[r2SCAN on HSE06 geometries] rock-salt magnesium oxide, substitutional C impurity at the O site (C(O)), charge +3, spin 1/2, about Cs symmetry, nucleus: Mg with 5 O at 1.88 to 2.32 Å and 1 C at 1.97 Å, 1.97 Å from the atom with the most spin (remark: this charge is never the stable one): quadrupole coupling eQVzz/h of ²⁵Mg = 9.93 MHz, net spin on the atom (in its Voronoi cell) = 0.062 electrons